* glassy HfSiO4, Sb-for-Hf substitution, mean across sites: DFT-HSE06 (remark: this method failed its lab check; a learned potential made the glass) transition level above valence band (+1/0) 2.85 eV, transition level below conduction band (+1/0) 3.09 eV, transition level above valence band (0/-1) 2.13 eV, transition level below conduction band (0/-1) 3.81 eV, transition level above valence band (+1/-1) 2.49 eV, transition level below conduction band (+1/-1) 3.45 eV
* glassy InGaZnO4, Pt interstitial, mean across sites: DFT-r2SCAN (remark: the same calculation in HSE06 failed its lab check; a learned potential made the glass; only 2 of 6 sites gave a value) transition level above valence band (0/-1) 2.31 eV
* glassy ZrO2, As-for-Zr substitution, mean across sites: DFT-r2SCAN (remark: the same calculation in HSE06 failed its lab check; a learned potential made the glass) transition level above valence band (+1/0) 2.50 eV, transition level above valence band (0/-1) 1.29 eV, transition level above valence band (+1/-1) 1.89 eV
* glassy Ta2O5, Au-for-Ta substitution, mean across sites: DFT-r2SCAN (remark: the same calculation in HSE06 failed its lab check; a learned potential made the glass) transition level above valence band (0/-1) 1.19 eV, transition level above valence band (-1/-2) 0.96 eV, transition level above valence band (-2/-3) 2.47 eV, transition level above valence band (-3/-4) 1.97 eV, transition level above valence band (0/-2) 1.07 eV, transition level above valence band (-2/-4) 2.22 eV